Calculated properties

Formula  Symmetry  Theory  Remark  Energy of formation [eV/atom]
As2 K2 O1 Sc2  #139  LDA  doubtful: it includes the strain energy of another functional's geometry  -1.74
Mo5 Ta3  #44  PET-OMAD-S (machine-learned potential)  -  -0.14
Ge1 Ni1 V1  #129  MACE-MPA-0 (machine-learned potential)  -  -0.31
Sr2Co2CuO5  Amm2  r2SCAN  -  -1.80
Co2Ni2AlSn  Pmc21  PBEsol  -  -0.21
Nb2 Ru1 Ta1 W4  #166  GAM  -  0.00
Cd1 Hf1 Mg1 Zn1  #139  PET-OMAD-S (machine-learned potential)  -  -0.10
Ag2 Cu1 S3 Se1 V1  #8  vdW-DF3-opt2  -  -0.47
Ga1 Lu1 O3  #12  PBEsol  -  -2.69
InGa3PAs2Sb  P1  r2SCAN  -  -0.36
As3 Ir1 La2 Rh4  #115  r2SCAN  -  -0.86
Ga1 Mn1 Ta1  #107  WC  doubtful: it includes the strain energy of another functional's geometry  -0.12
Co2 Cu3 Pt2  #107  SOGGA  doubtful: it includes the strain energy of another functional's geometry  0.02
Cd1 Ge1 K2 S1 Se3  #36  PET-OMat-S (machine-learned potential)  -  -0.82
WAu5Pd2  Fmmm  MACE-MPA-0 (machine-learned potential)  -  0.15
C10H10I4N2Zn  #14  LDA  doubtful: it includes the strain energy of another functional's geometry  -0.25
ZrMnNi2  Pmmm  SevenNet-l3i5 (machine-learned potential)  not the ground state  -0.26
Mn1 Ta1 Ti2  #139  WC  doubtful: it includes the strain energy of another functional's geometry  -0.11
Ba1 F6 Se1  #5  r2SCAN  doubtful: it includes the strain energy of another functional's geometry  -2.67
Hg1 S2 Sn4 Te3  #139  r2SCAN+SOC  doubtful: it includes the strain energy of another functional's geometry  -0.25
Pt5 Zn3  #55  PBEsol  -  -0.43
Ag2 Au2 Bi1 Sn1  #63  r2SCAN  -  -0.03
Pb2 S1 Sn1 Te2  #44  vdW-DF2  doubtful: it includes the strain energy of another functional's geometry  -0.41
Ba1 O4  #15  LAK  doubtful: it includes the strain energy of another functional's geometry  -1.20